{"compound": "the reaction Ru(Me-amd)2(CO)2* → Ru(Me-amd)2(CO)* + CO* on Ru(0001) precovered with 10.1 H per nm²", "system": "1.59 nm² cell, Me-amd: N,N'-dimethylacetamidinate", "method": "r2SCAN+rVV10//rev-vdW-DF2", "remark": "the same calculation in rev-vdW-DF2 missed its lab check on clean surfaces' barriers; the search may have missed a lower arrangement of the layer; it binds differently on the clean surface", "ETS(covered) − ETS(clean), both relative to the gas phase [eV]": 0.54}
{"compound": "the gas-phase ligand exchange Al(CH3)3 + AlI3 → Al(CH3)2I + Al(CH3)I2", "method": "PW6B95-D3(BJ)//ωB97X-D3(BJ)", "remark": "not checked against measurements", "ΔH_rxn at 298 K [kJ/mol]": -28.3}
{"compound": "substitutional F on the O site in amorphous In-Zn-O (In:Zn = 1:3)", "system": "O site, originally CN = 4 with r(Zn–O) = 1.92, 2.15 Å and r(In–O) = 2.17, 2.43 Å", "method": "HISS", "remark": "a learned potential made the glass; not checked against measurements; one site in one model", "energy of the oxygen vacancy filling reaction with half a molecule of F2 (defect charge 0 unfilled and +1 filled, Fermi level at the conduction band minimum, negative if favoured) [eV]": -4.65, "energy of the oxygen vacancy filling reaction with half a molecule of F2 (defect charge +2 unfilled and +1 filled, Fermi level at the conduction band minimum, negative if favoured) [eV]": -5.09}
{"compound": "gas-phase dissociative electron attachment e⁻ + SiH3(NHtBu) → SiH3 + NHtBu⁻", "method": "PBE0-D3(BJ)//ωB97X-D3(BJ)", "remark": "not checked against measurements", "thermochemical threshold at 0 K [eV]": 3.30}
{"compound": "one Fe atom on free-standing pristine monolayer 1T-PtS2", "system": "where it lands", "method": "r2SCAN+rVV10", "remark": "the spin state depends on the k-mesh", "Hirshfeld magnetic moment of Fe [μ_B]": 3.14, "spin moment of the whole cell (N↑ − N↓) [μ_B]": 4}
{"compound": "an isolated pair of neutral He and Co atoms", "system": "lowest electronic state found, spin-unrestricted", "method": "scalar-relativistic CCSD(T)", "remark": "unlike r2SCAN's", "Nα − Nβ at R = 1.4 Å": 1}
{"compound": "amorphous SiO2 with 1.4 × 10¹⁴ free OH groups/cm²", "system": "etch step (*O)3SiF + HF(g) → (*O)2SiF2 + *OH (HF breaking the Si-O back bond, with a neighbouring group of the surface as the proton's relay), attack on the 1.62 Å bond of the Si with pre-reaction bonds to F (1.58 Å) and O (1.62, 1.64, 1.66 Å), in a cell of 1.45 nm²", "method": "r2SCAN+rVV10", "remark": "one patch of a glass that a learned potential made; one site of one small amorphous model; the surface is metastable, as it has a lower form", "ZPE correction to Ea (adsorbed state → TS) [eV]": -0.07, "ΔZPE (separated reactants → TS) [eV]": 0.01, "ZPE correction to the reactant adsorption energy [eV]": 0.08, "ZPE correction to ΔE_rxn (product relative to separated reactants) [eV]": 0.12}
{"compound": "ferroelectric LiNbO3", "space_group": "R3c, no. 161", "system": "Cl_i defect", "method": "r²SCAN", "shortest Cl–Li bond length, q = -1 [Å]": 2.14}
{"compound": "the gas-phase dissociative ionization e⁻ + AlCl2(NHMe) → AlCl(NHMe)⁺ + Cl + 2 e⁻", "method": "ωB97M-V//ωB97X-D3(BJ)", "remark": "not checked against measurements", "thermochemical threshold at 0 K [eV]": 12.25}
{"compound": "Os", "space_group": "P63/mmc", "system": "slip by 1/3[-12-10] on (10-11)", "method": "RPBE on r2SCAN geometries", "remark": "not checked against measurements", "unstable stacking-fault energy, also relaxed sideways [mJ/m²]": 1790}
{"compound": "bare α-Al2O3(0001)", "system": "C atom (in C4H12NSi; bonded to 3 H and N; one of 2 alike) of reacted SiMe2(NMe2)2 (split into C4H12NSi (on Al and O) and C2H6N (on Al)), coverage 0.73 per nm²", "method": "r2SCAN+rVV10", "remark": "other products may be lower", "bond length d(C-H) [Å]": 1.09, "bond length d(C-N) [Å]": 1.49, "height z (z = 0 at the top heavy atom of the adsorbate-free surface) [Å]": 2.7}
{"compound": "amorphous In-Ga-Zn-O (In:Ga:Zn = 2:1:1)", "system": "O atom (bonded to 3 In and 1 Ga at 1.87 to 2.36 Å), undefected host, quenched structure no. 7", "method": "HSE06 on r2SCAN geometries", "remark": "such values missed their lab check; a learned potential made the glass", "¹⁷O quadrupolar coupling constant C_Q [MHz]": 3.88}